## amorphous InGaZnO4 quenched at 270 K/ps, O atom (bonded to 2 In, 1 Ga and 1 Zn; 3.50 Å from the defect) at an O vacancy (charge +2; the missing O was bonded to 3 In and 1 Zn; nearest metals In at 1.8 Å, Zn at 2.2 Å, In at 2.4 Å, In at 2.6 Å and Zn at 3.3 Å)
LAK on r2SCAN geometries results
remark: such values missed their lab check; a learned potential made the glass; includes a lasting rearrangement of the glass
quadrupole coupling C_Q of ¹⁷O: 3.67 MHz